We ran transition-state theory on r2SCAN+rVV10 on the reaction Mo(cht)(CO)3 → Mo(cht)(CO)2* + CO* (Mo(cht)(CO)3 = tricarbonyl(cycloheptatriene)molybdenum) at a full inhibitor layer of aniline (bound by aniline → C6H6N* + ½ H2; 2.7 per nm²) on bare (110) face of tungsten (1.48 nm² surface unit cell, gas-phase pressure of 10 Pa) (remark: not checked against measurements; from a constrained structure, not a true saddle; with estimated vibrations) and found that its log10(A / s⁻¹) for the reaction from the adsorbed state at 250 °C is 9.7, its log k (base 10, k in s⁻¹) for the surface reaction from the adsorbed state at 250 °C is 12.4, its log10(k<sub>rev</sub>/s⁻¹) at 250 °C is 4.7 and its log10 of the one-way (forward) rate per site in s⁻¹ at 250 °C, with no reverse reaction is 4.1. We ran transition-state theory on r2SCAN+rVV10 on the reaction Si(OH)(OtBu)3 → C12H27O4Si* + H* (by C-H scission; Si(OH)(OtBu)3 = tris(tert-butoxy)(hydroxy)silane) on bare Cu(111) (1.48 nm² cell, gas at 10 Pa) (remark: this method missed its lab check on sticking probabilities; with estimated vibrations) and found that its log10(A / s⁻¹) for the reaction from the adsorbed state at 250 °C is 12.7 and its log k (base 10, k in s⁻¹) for the surface reaction from the adsorbed state at 250 °C is 0.6. We ran transition-state theory on r2SCAN+rVV10 on the reaction RuCp2 → Ru(C5H5)* + C5H5* (RuCp2 = bis(cyclopentadienyl)ruthenium) on OH-covered m-HfO<sub>2</sub>(-111) (terminal hydroxyls: 2.3 nm⁻², bridging hydroxyls: 2.3 nm⁻²) (1.31 nm² surface unit cell, gas-phase pressure of 10 Pa) (remark: this method missed its lab check on sticking probabilities; the adsorbed and transition states count from slightly different forms of the surface; with estimated vibrations) and found that its log10(A / s⁻¹) for the reaction from the adsorbed state at 250 °C is 12.5 and its log k (base 10, k in s⁻¹) for the surface reaction from the adsorbed state at 250 °C is -5.8. We ran transition-state theory on r2SCAN+rVV10 on the reaction Ru(EtCp)(NC4H4) → Ru(EtCp)* + NC4H4* (Ru(EtCp)(NC4H4) = (ethylcyclopentadienyl)(pyrrolyl)ruthenium) at a full inhibitor layer of acetic acid (bound by AcOH → C2H3O2* + ½ H2; 5.6 per nm²) on bare (100) face of TiN (1.78 nm² surface unit cell, gas-phase pressure of 10 Pa) (remark: not checked against measurements; a surface atom is drawn up, over an unknown barrier; from a constrained structure, not a true saddle; its electronic state is in doubt; the inhibitors move aside, over an unknown barrier; with estimated vibrations) and found that its log10(A / s⁻¹) for the reaction from the adsorbed state at 250 °C is 12.9 and its log k (base 10, k in s⁻¹) for the surface reaction from the adsorbed state at 250 °C is -44.0.